La2W2Si2C [C2/m, No. 12] by r²SCAN => principal component of the electric field gradient at the lanthanum site 1.69 ×10²¹ V/m², La-site field-gradient asymmetry parameter 0.67, magnitude of the La quadrupole coupling constant 8.42 MHz, frequency of the uppermost La NQR line 1.72 MHz, principal component of the electric field gradient at the tungsten site -22.8 ×10²¹ V/m², W-site field-gradient asymmetry parameter 0.49
Ra2AmSbO6 [R-3m, No. 166] by r²SCAN => principal component of the electric field gradient at the oxygen site 7.18 ×10²¹ V/m², O-site field-gradient asymmetry parameter 0.04, magnitude of the O quadrupole coupling constant 4.45 MHz, frequency of the uppermost O NQR line 1.33 MHz
Y2RhIrGa [Imm2] by r²SCAN => principal component of the electric field gradient at the yttrium site -6.37 ×10²¹ V/m², Y-site field-gradient asymmetry parameter 0.48, principal component of the electric field gradient at the rhodium site -16.3 ×10²¹ V/m², Rh-site field-gradient asymmetry parameter 0.82, principal component of the electric field gradient at the gallium site 12.6 ×10²¹ V/m², Ga-site field-gradient asymmetry parameter 0.58
barium magnesium indium germanide Ba2Mg4InGe3 [P-4m2, No. 115] by r²SCAN => principal component of the electric field gradient at the barium site 4.66 ×10²¹ V/m², Ba-site field-gradient asymmetry parameter 0.62, magnitude of the Ba quadrupole coupling constant 26.6 MHz, frequency of the uppermost Ba NQR line 14.1 MHz, principal component of the electric field gradient at the indium site -22.7 ×10²¹ V/m², In-site field-gradient asymmetry parameter 0.00
intermetallic NbV2Mo [Pmma, No. 51] by r²SCAN => principal component of the electric field gradient at the niobium site 1.58 ×10²¹ V/m², Nb-site field-gradient asymmetry parameter 0.55, magnitude of the Nb quadrupole coupling constant 12.2 MHz, frequency of the uppermost Nb NQR line 1.99 MHz, principal component of the electric field gradient at the molybdenum site 4.31 ×10²¹ V/m², Mo-site field-gradient asymmetry parameter 0.86
lanthanum zinc oxide La2Zn2O5 [Pnma, No. 62] by r²SCAN => principal component of the electric field gradient at the lanthanum site 16.0 ×10²¹ V/m², La-site field-gradient asymmetry parameter 0.37, magnitude of the La quadrupole coupling constant 79.6 MHz, frequency of the uppermost La NQR line 16.8 MHz
intermetallic CaPdGa [Pnma, No. 62] by r²SCAN => principal component of the electric field gradient at the calcium site 0.99 ×10²¹ V/m², Ca-site field-gradient asymmetry parameter 0.29, magnitude of the Ca quadrupole coupling constant 0.974 MHz, frequency of the uppermost Ca NQR line 0.207 MHz, principal component of the electric field gradient at the palladium site 6.17 ×10²¹ V/m², Pd-site field-gradient asymmetry parameter 0.03
Cs2Zn(SO4)2·6H2O Tutton's salt by r²SCAN => principal component of the electric field gradient at the cesium site 2.89 ×10²¹ V/m², Cs-site field-gradient asymmetry parameter 0.98, magnitude of the Cs quadrupole coupling constant 0.239 MHz, frequency of the uppermost Cs NQR line 0.046 MHz, principal component of the electric field gradient at the zinc site -2.86 ×10²¹ V/m², Zn-site field-gradient asymmetry parameter 0.69
AgSiF5 [C2/c, No. 15] by r²SCAN => principal component of the electric field gradient at the silver site 4.46 ×10²¹ V/m², Ag-site field-gradient asymmetry parameter 0.91, principal component of the electric field gradient at the silicon site 6.45 ×10²¹ V/m², Si-site field-gradient asymmetry parameter 0.14
potassium sodium yttrium chloride KNaYCl5 [C2/c, No. 15] by r²SCAN+rVV10 => principal component of the electric field gradient at the potassium site -2.28 ×10²¹ V/m², K-site field-gradient asymmetry parameter 0.26, magnitude of the K quadrupole coupling constant 3.32 MHz, frequency of the uppermost K NQR line 1.68 MHz, principal component of the electric field gradient at the sodium site 0.68 ×10²¹ V/m², Na-site field-gradient asymmetry parameter 0.30
UBC [Cmcm] by r²SCAN => principal component of the electric field gradient at the boron site -0.56 ×10²¹ V/m², B-site field-gradient asymmetry parameter 0.07, magnitude of the B quadrupole coupling constant 0.545 MHz, frequency of the uppermost B NQR line 0.273 MHz, principal component of the electric field gradient at the carbon site -0.52 ×10²¹ V/m², C-site field-gradient asymmetry parameter 0.16
Na2ZnSn2S6 [Fdd2] by r²SCAN+rVV10 => principal component of the electric field gradient at the sodium site 1.12 ×10²¹ V/m², Na-site field-gradient asymmetry parameter 0.31, magnitude of the Na quadrupole coupling constant 2.82 MHz, frequency of the uppermost Na NQR line 1.43 MHz, principal component of the electric field gradient at the zinc site -0.75 ×10²¹ V/m², Zn-site field-gradient asymmetry parameter 0.98
scandium hafnium nitride Sc5HfN5 [C2/m, No. 12] by r²SCAN => principal component of the electric field gradient at the hafnium site 3.81 ×10²¹ V/m², Hf-site field-gradient asymmetry parameter 0.37, magnitude of the Hf quadrupole coupling constant 311 MHz, frequency of the uppermost Hf NQR line 65.6 MHz
Ga2SeS2 [Imm2, No. 44] by r²SCAN => principal component of the electric field gradient at the gallium site -5.25 ×10²¹ V/m², Ga-site field-gradient asymmetry parameter 0.19, magnitude of the Ga quadrupole coupling constant 21.7 MHz, frequency of the uppermost Ga NQR line 10.9 MHz, principal component of the electric field gradient at the selenium site -38.2 ×10²¹ V/m², Se-site field-gradient asymmetry parameter 0.41
Pt2SbTe3 [P-3m1, No. 164] by r²SCAN+rVV10 => principal component of the electric field gradient at the antimony site 12.9 ×10²¹ V/m², Sb-site field-gradient asymmetry parameter 0.00, magnitude of the Sb quadrupole coupling constant 169 MHz, frequency of the uppermost Sb NQR line 50.8 MHz, principal component of the electric field gradient at the tellurium site 2.43 ×10²¹ V/m², Te-site field-gradient asymmetry parameter 0.95
Nb3Se3S [P63/m, No. 176] by r²SCAN => principal component of the electric field gradient at the sulfur site 1.78 ×10²¹ V/m², S-site field-gradient asymmetry parameter 0.00, magnitude of the S quadrupole coupling constant 2.98 MHz, frequency of the uppermost S NQR line 1.49 MHz
SrLaI2Br2 [C2/c, No. 15] by r²SCAN+rVV10 => principal component of the electric field gradient at the bromine site -8.58 ×10²¹ V/m², Br-site field-gradient asymmetry parameter 0.47, magnitude of the Br quadrupole coupling constant 64.1 MHz, frequency of the uppermost Br NQR line 33.2 MHz
Zr6CoSe2 [P-62m] by r²SCAN => principal component of the electric field gradient at the cobalt site 5.81 ×10²¹ V/m², Co-site field-gradient asymmetry parameter 0.00, magnitude of the Co quadrupole coupling constant 59.0 MHz, frequency of the uppermost Co NQR line 12.6 MHz, principal component of the electric field gradient at the selenium site -5.86 ×10²¹ V/m², Se-site field-gradient asymmetry parameter 0.00
lanthanum scandium sulfide LaSc3S6 [P21/m, No. 11] by r²SCAN => principal component of the electric field gradient at the lanthanum site -4.02 ×10²¹ V/m², La-site field-gradient asymmetry parameter 0.03, magnitude of the La quadrupole coupling constant 20.0 MHz, frequency of the uppermost La NQR line 4.29 MHz
intermetallic VFe2Co [P4/mmm, No. 123] by r²SCAN => principal component of the electric field gradient at the cobalt site 0.95 ×10²¹ V/m², Co-site field-gradient asymmetry parameter 0.00, magnitude of the Co quadrupole coupling constant 9.61 MHz, frequency of the uppermost Co NQR line 2.06 MHz
Sc5AgIn6 [Immm] by r²SCAN => principal component of the electric field gradient at the silver site -3.54 ×10²¹ V/m², Ag-site field-gradient asymmetry parameter 0.06
C12H10Cl3N2Sb [P-1, No. 2] by r²SCAN+rVV10 => principal component of the electric field gradient at the antimony site -15.6 ×10²¹ V/m², Sb-site field-gradient asymmetry parameter 0.38, magnitude of the Sb quadrupole coupling constant 205 MHz, frequency of the uppermost Sb NQR line 59.9 MHz
lanthanum copper selenide La3CuSe6 [P21/m, No. 11] by r²SCAN+rVV10 => principal component of the electric field gradient at the copper site -1.79 ×10²¹ V/m², Cu-site field-gradient asymmetry parameter 0.38, magnitude of the Cu quadrupole coupling constant 9.54 MHz, frequency of the uppermost Cu NQR line 4.88 MHz
intermetallic ZrAu4In [Cmmm, No. 65] by r²SCAN => principal component of the electric field gradient at the zirconium site -8.05 ×10²¹ V/m², Zr-site field-gradient asymmetry parameter 0.08, magnitude of the Zr quadrupole coupling constant 34.2 MHz, frequency of the uppermost Zr NQR line 10.3 MHz, principal component of the electric field gradient at the indium site 2.26 ×10²¹ V/m², In-site field-gradient asymmetry parameter 0.90